{"compound": "aqueous conversion of [Hf(C2H4NO2)(OH)(H2O)4]²⁺ (pentagonal bipyramidal, singlet, ligand bound by 1 O on N and 1 carbonyl O, protonated at amide N) to [Hf(C2H4NO2)(OH)(H2O)5]²⁺ (dodecahedral, singlet, ligand bound by 1 O on N and 1 carbonyl O, protonated at amide N)", "system": "balanced by liquid water; ligand, in any protonation state: acetohydroxamate", "method": "PBE0-D3(BJ)/SMD//B3LYP-D4 with no outer waters", "remark": "not checked against measurements", "standard Gibbs free energy change at 25 °C [kJ/mol]": 22.1}
{"compound": "supported cluster of 5 tin atoms on bare β-Si3N4(0001)", "system": "adsorbed without reacting with the surface", "method": "rev-vdW-DF2", "remark": "the same calculation in r2SCAN+rVV10 missed its lab check; the surface is metastable, as it has a lower form", "ΔE(upright or heaped − flat-lying) [eV]": 1.51}
{"compound": "an As vacancy near the interface of HfO2 on Ga-terminated GaAs(001)", "system": "4.7 Å into the GaAs from interface 1, the upper cation-terminated (001) face of GaAs against HfO2, at a site bonded to 4 Ga", "method": "HSE06", "remark": "one site in one model; one charge is only metastable; this method missed its lab check", "mass-weighted structural difference between the equilibrium geometries in charge states +3 and +1 [amu^½ Å]": 14.6}
{"compound": "amorphous SiO2 with a surface OH density of 4.1 nm⁻²", "system": "band of the Si-O stretch of OH bonded to Hf and Si (one mode per cell) at the reacting site after the step (O)2HfCl2* + H2O → (O)2HfCl(OH)* + HCl (earlier: HfCl4 binds at O-H and loses Cl as HCl, then the grafted group loses Cl as HCl to another O-H), in-plane cell area of 1.5 nm²", "method": "r²SCAN+rVV10", "remark": "not checked against measurements; one small patch, and a learned potential made the glass; the product may have lower forms", "IR intensity per cell from the dynamic dipole normal to the surface [km/mol]": 33}
{"compound": "monoclinic ZrO2", "system": "osmium substitutional on zirconium, charge -1, spin 1/2, about C1 symmetry, nucleus: Zr with 7 O at 2.04 to 2.29 Å, 3.34 Å from the atom with the most spin", "method": "r²SCAN on HSE06 geometries", "remark": "not checked against measurements", "quadrupolar coupling constant of ⁹¹Zr [MHz]": -25.6}
{"compound": "rhombohedral LaAlO3", "system": "nitrogen substitutional on oxygen, spin magnetic moments of 1 and 0 μB in charge states +4 and +3, respectively", "method": "HSE06 + one-dimensional multiphonon theory", "remark": "it has rearranged away from the named sites; the repulsion is overstated; such values missed their lab check badly, and real capture can be far faster", "direct multiphonon-emission cross section for valence-band hole capture at 300 K, q = +3 [cm²]": 9.4e-22, "direct multiphonon-emission cross section for valence-band hole capture at 150 K, q = +3 [cm²]": 5.7e-24, "direct multiphonon-emission cross section for valence-band hole capture at 450 K, q = +3 [cm²]": 1.2e-20, "direct multiphonon hole capture coefficient at 300 K for the defect in charge state +3 [cm³/s]": 6.7e-15, "apparent activation energy E_σ for hole capture at charge +3, from the cross-section near 300 K [eV]": 0.18}
{"compound": "hafnon (HfSiO4)", "system": "copper substitutional on hafnium, spin magnetic moments of 4 and 3 μB in charge states +1 and 0, respectively", "method": "DD-r²SCAN + one-dimensional multiphonon theory with HSE06 coupling", "remark": "the same atoms are lower as another defect; the spin is unsure; the carrier changes its orbital on the way; a real capture probably passes through an excited state; from an extrapolated curve; near or past the s-wave limit, so it only shows fast capture; such values missed their lab check badly, and real capture can be far faster", "direct multiphonon-emission cross section for valence-band hole capture at 300 K, q = 0 [cm²]": 1.6e-14}
{"compound": "combined attack of HF and H3O⁺ on a Ge(OH)-OGeOH cluster representing GeO with Ge–O bond rupture in aqueous medium", "system": "extra explicit H2O: 3, etchant: 1 mol/L, preassociated, mechanism: associative", "method": "PBE0-D3(BJ)/SMD//B3LYP-D4", "remark": "this method missed its lab check; no saddle was found, so a constrained structure stands in for it", "G(TS1) − G(separated reactants) for Ge–O formation at 25 °C [kJ/mol]": 13.6}
{"compound": "O vacancy in amorphous In–Hf–Zn–O with a cation ratio In:Hf:Zn of 3:1:2", "method": "DD-PBE0", "remark": "a learned potential made the glass; not checked against measurements; some of its traps are shallow in r2SCAN, and may ionise in a larger cell; leaves out sites that trap nothing; at some sites another trap is over 1 eV lower", "standard deviation among sites of the thermodynamic charge transition level (+2/0) [eV]": 0.52, "σ of ε(+2/0) over sites, after any downhill hop at each charge [eV]": 0.44, "std. dev. over sites of the (+2/0) charge-state transition level, both charges at a fixed site [eV]": 0.39}
{"compound": "aqueous Si-Si bond oxidation reaction Si(SiH3)2F-SiH3 + H2SO5 (cluster model of silicon)", "system": "3 further explicit H2O molecules, [etchant] 1 M, preassociated, alternative path, one-step oxidation pathway", "method": "r²SCAN-D4/SMD//B3LYP-D4", "remark": "this method missed its lab check", "ΔG‡(25 °C, largest rise from reactants or any earlier minimum) [kJ/mol]": 66.8}
{"compound": "the aqueous cleavage of the Si-O bond of Si(OH)3-OSi(OH)3 (a cluster model of SiO2) by HF", "system": "1 further explicit water, etchant at 1 mol/L, associative path", "method": "PBE0-D3(BJ)/SMD//B3LYP-D4", "remark": "this method missed its lab check", "relative Gibbs energy of the pre-reactive complex (25 °C, separated reactants as zero) [kJ/mol]": 14.8, "ΔG‡(TS1) vs. separated reactants (Si–F formation + H transfer, 25 °C) [kJ/mol]": 67.9, "free energy of intermediate 1 (adduct) at 25 °C with respect to the separated reactants [kJ/mol]": 35.4, "G(TS2) − G(separated reactants) for H transfer at 25 °C [kJ/mol]": 36.3, "free energy of intermediate 2 (an adduct) with respect to the isolated reactants at 25 °C [kJ/mol]": 25.2, "G(TS3, 2 H transfers) − ΣG(isolated reactants) at 25 °C [kJ/mol]": 59.7}
{"compound": "neutral Al–N bond hydrolysis in Al(OH)2(H2O)–NH2 (AlN cluster model) in water", "system": "hydrolysis pathway, in pure water, 3 extra water molecules treated explicitly", "method": "DLPNO-CCSD(T)/CBS//B3LYP-D4 plus ωB97M-V/SMD solvation", "remark": "this method missed its lab check; includes the metal's uptake of water; the metal may hold too few waters", "relative Gibbs energy of the pre-reactive complex (25 °C, separated reactants as zero) [kJ/mol]": 11.7, "Gibbs energy of the activated complex for aluminum–nitrogen bond rupture minus that of the isolated reactants at 25 °C [kJ/mol]": 39.7, "ΔG of the product complex vs. separated reactants (25 °C) [kJ/mol]": -3.2}